* Cs4H3Br (Pmmm): HSE cell parameter a 4.694 angstrom, unit-cell edge length b 6.885 angstrom, c-axis length 9.545 angstrom, crystallographic density D_x 3.308 g/cm^3, mean nearest-neighbor separation 3.264 angstrom, average nearest-neighbor distance around H (CN = 6) 3.336 angstrom
* In2B25P27 (R3m), far configuration: HSE closest separation of the In atom pair 5.675 angstrom
* Cd2Mg2KAs3 (11-20) surface (R-3m), 6.6 Å thick film: GGA-PBEsol conduction band minimum below the vacuum level 3.87 eV
* K2CsAsO4 (100) surface (I-42m), 6.4 Å thick film: r2SCAN+D3(BJ) conduction band minimum below the vacuum level 0.59 eV
* CdPb2S3 (001) surface (Immm), 18.2 Å thick film: MGGAC conduction band minimum below the vacuum level 3.69 eV
* Zn2Cd3S3Te2 (100) surface (I-4m2), 6.3 Å thick film: N12 IP 4.95 eV
* CoFeMn2 (100) surface (I4/mmm), 6.9 Å thick film: GGA-PBEsol (remark: doubtful) density of states within about 0.2 eV of the Fermi energy 1.473 states/eV per atom, spin polarization near E_F -28.27 %, maximum site-projected spin moment 2.404 μ_B
* Al3PtRu2 (Cmmm), neutral aluminum-site vacancy (V(Al)) (14-fold site), supercell of 24 atoms: vdW-DF2 density of states within about 0.4 eV of the Fermi energy 0.619 states/eV per atom
* TlLiCl4 (C2/m), 2D form, 1L nanosheet: optB86b-vdW IP 8.18 eV
* CrTiP (P-62m): optB88-vdW density of states within about 0.4 eV of the Fermi energy 0.648 states/eV per atom
* In4AuPd (P4/mmm), neutral interstitial boron atom (B(i)), 24-atom cell, chemical potentials of the pure elements: r²SCAN formation energy 2.82 eV
* RbBrF6 (11-20) surface (R-3m), 11.7 Å thick film: LDA conduction band minimum below the vacuum level 4.48 eV
* PtNi2F8 (C2/m): GGA-PBEsol (remark: not the ground state; doubtful) reciprocal of the direction-averaged inverse hole effective mass 6.719 m0
* GaInSrO4 (Imma): r²SCAN reciprocal of the direction-averaged inverse hole effective mass 2.286 m0, modulus of rigidity (Hill average) 30.98 GPa, Hill-averaged Young's modulus 86.45 GPa, mixing energy relative to SrIn2O4 and SrGa2O4 in the Fd-3m structure 7.801 meV/atom, Voigt-Reuss-Hill Poisson ratio ν_VRH 0.395, polycrystalline longitudinal sound velocity 5.557 km/s
* GaAl3In2N2As4 (P1): r²SCAN density of states within about 0.4 eV of the Fermi energy 0.064 states/eV per atom
* TaSn2TiS8, neutral sulfur-site vacancy (V(S)) (next to 1 Sn and 2 Ta) in a sheet, supercell of 36 atoms: HSE density of states within about 0.4 eV of the Fermi energy 0.149 states/eV per atom
* Al4As3Sb (I-42m), substitutional tin impurity at the antimony site (Sn(Sb)), substituted fraction x = 1/4: r2SCAN+D3(BJ) (remark: doubtful: it includes the strain energy of another functional's geometry) substitution energy E_sub 1.61 eV
* AlNaFr2Cl6 (Fm-3m), substitutional calcium impurity at the sodium site (Ca(Na)), substituted fraction x = 1/4: r²SCAN cell parameter a 10.45 angstrom, doped-site bond distance d_avg, averaged over the 6 nearest neighbours 2.754 angstrom, volume change per atom 1.510 %
* Ti2Pd2Ag (P4/mbm), (100) surface, 3.7 Å film: r2SCAN+D3(BJ)-ATM γ_surf 1.93 J/m2
* BeSrAsH (P4/nmm), neutral hydrogen interstitial (H(i)), supercell of 32 atoms: r²SCAN max. displacement of host atoms 0.817 angstrom
* ZnAu3 (P-6m2): SevenNet-0 (machine-learned potential) incompressibility 124 GPa
* Mg2AuGaSe4 (I-42m): GGA-PBEsol lowest zone-center optical phonon frequency (negative if imaginary) 18.91 cm^-1
* WNb3 (0001) surface (R-3m), 4.6 Å thick film: HSE computed electronic band gap 0.00 eV
* CrBaS3 (10-10) surface (P63/mmc), 5.7 Å thick film: r²SCAN work function φ 4.24 eV
* SrCuGa2Al (I-4m2), Cd substituting for Ga, 1 in 10: HSEsol density of states within about 0.4 eV of the Fermi energy 0.295 states/eV per atom
* calcium-intercalated graphite (CaC6), substitutional zirconium impurity at the calcium site (Zr(Ca)), substituted fraction x = 1/8: GGA-PBEsol density of states within about 0.4 eV of the Fermi energy 0.187 states/eV per atom
* LaPdGeN (P4/nmm), (100) surface, 3.9 Å film: r2SCAN+SOC γ_surf 0.96 J/m2
* RhLa2CaBa (P2/m), substitutional cadmium impurity at the calcium site (Cd(Ca)), substituted fraction x = 1/6: r2SCAN+D3(BJ)-ATM density of states within about 0.4 eV of the Fermi energy 0.931 states/eV per atom
* CdMgSe2 (I-42d): GGA-PBEsol effective mass of electrons 0.14 m0
* Nb5Mo4Co (P4/mmm), (110) surface, 4.5 Å film: HSE work function φ 4.43 eV
* AlGa3PAs3 (Pc), neutral arsenic-site vacancy (V(As)) (next to 2 Al and 2 Ga), 32-atom cell, chemical potentials of the pure elements: LDA (remark: doubtful: it includes the strain energy of another functional's geometry) formation energy 2.49 eV
* PtScY (10-10) surface (P-62m), 6.1 Å thick film: r²SCAN γ_surf 1.34 J/m2